ordered GaP0.75As0.25 [P-4m2], -1.6% (001) biaxial strain by DFT-LDA → volume 19.9 Å³/atom
IrCaO2S [P4/mmm] by MACE-MPA-0 (machine-learned potential) → shear modulus (Hill average) 49.02 GPa, Young's modulus (Hill average) 130.6 GPa, elastic constant C11 284.3 GPa, elastic constant C12 122.5 GPa, elastic constant C13 82.54 GPa, elastic constant C33 130.1 GPa
titanium vanadium oxide (Ti3VO8) [P-4m2] by LAK → calculated band gap 0.00 eV
ordered Mg0.25Cd0.5Hg0.25Te [Cm], uniaxial strain ∥ [001]: -2.4% by GGA-PBEsol → electron effective mass 0.07 m_e
Cd3Hf2SnO9 [P3m1] by r²SCAN (remark: doubtful: it includes the strain energy of another functional's geometry) → formation energy -2.23 eV/atom
barium aluminum silicide (BaAlSi) [P-6m2] by r²SCAN → lowest optical phonon at the zone centre (negative if imaginary) 117.9 cm⁻¹
IrRuGeSi [P4mm] by LDA (VWN) → density of states within about 0.2 eV of the Fermi level 0.475 states/eV per atom
SiC [P63mc] by LAK → electron effective mass 0.43 m_e [experiment: SiC (alpha, wurtzite, P63mc): electron mass 0.6 m_e (300 K)]